| Crystal | Space group | System | Theory | Remark | Surface energy [J/m2] |
|---|---|---|---|---|---|
| BaIrAs2 | No. 63 | (001) slab, d_slab = 9.0 Å | HSE06 | doubtful: it includes the strain energy of another functional's geometry | 0.69 |
| Al2GeO5 | No. 63 | (001) slab, d_slab = 4.7 Å | r2SCAN | - | 1.92 |